Computed values

Calculations on Y2Ir4ZnGe3 [P-4m2] with r2SCAN yield a nearest neighbours (Ir–Ge) of 2.40 Å, a nearest neighbours (Ir–Zn) of 2.50 Å and a nearest neighbours (Y–Ir) of 3.16 Å.
With r2SCAN + SOC, we obtain for ReCs3H8 [I-42m] a valence spin splitting of 0.00 meV and a conduction spin splitting of 0.00 meV.